When a neutral O vacancy (VO) in Ge1 Mg1 Ni1 O4 in Pnma is calculated with r²SCAN+U, the total magnetic moment change ΔM upon vacancy formation is 0.00 Bohr magnetons.
When a neutral Ag vacancy (VAg) in Ag1 Cd1 Ga1 Te3 in Cm is calculated with r2SCAN, the total magnetic moment change ΔM upon vacancy formation is 0.00 Bohr magnetons.
We ran r2SCAN on a neutral Ca vacancy in Ca2Au5Zn5 in Pmmm and found that its total magnetic moment change ΔM upon vacancy formation is 0.00 Bohr magnetons.
We ran r2SCAN on a neutral Ga vacancy in NaGaP in C2/m and found that its total magnetic moment change ΔM upon vacancy formation is 0.21 Bohr magnetons.
We ran r2SCAN on a neutral S vacancy (VS) in Al2 Ca2 S3 Te2 in P$\bar{3}$m1 and found that its total magnetic moment change ΔM upon vacancy formation is 0.00 Bohr magnetons.
We ran r²SCAN+U on a neutral O vacancy (VO) in Bi1 Nb1 O6 Ti1 in Pna2$_{1}$ and found that its total magnetic moment change ΔM upon vacancy formation is 0.00 Bohr magnetons.
When a neutral N vacancy (VN) in wurtzite-derived Zn$_{3}$MoN$_{4}$ is calculated with r2SCAN, the total magnetic moment change ΔM upon vacancy formation is 1 Bohr magnetons.
We ran r2SCAN on a neutral O vacancy (VO) in Li1 O8 Pa3 in Pm$\bar{3}$m and found that its total magnetic moment change ΔM upon vacancy formation is 1.78 Bohr magnetons.